Simulation summary

Task: estimate the MACE-MPA-0 (machine-learned potential) result for TiInO3 (R3c, #161) (remark: doubtful: the cell and its end members may not have kept one structure).
Answer: energy of mixing from Ti2O3 and In2O3 in the R-3c structure 54.82 meV/atom